Compound & Space group & System & Theory & Result \\
\hline
LaCuTe & P-6m2 & - & r2SCAN & density of states within about 0.2 eV of the Fermi level 0.214 states/eV per atom; Drude plasma energy (mean over directions) 1.753 eV; Drude plasma energy (in the basal plane) 1.854 eV; Drude plasma energy (along c) 1.532 eV; resistivity times mean free path, ρλ (mean over directions) 76.57 10⁻¹⁶ Ω m²; resistivity times mean free path, ρλ (in the basal plane) 74.34 10⁻¹⁶ Ω m² \\
B$_{4}$PAsSb$_{2}$ & Pmm2 & at 12 GPa & PET-OMat-S (machine-learned potential) & volume 14.2 Å³/atom \\